Simulation summary

Q: What does r2SCAN+rVV10 give for SiHMe3 adsorbed on aminated monoclinic HfO2(001), with 3.8 bridging NH2 and 3.8 bridging OH per nm² (coverage 0.95 per nm², intact) (remark: the surface is metastable, as it has a lower form)?
A: The net Bader charge on the adsorbate is 0.03 e and the vacuum level shift on adsorption is -0.39 eV.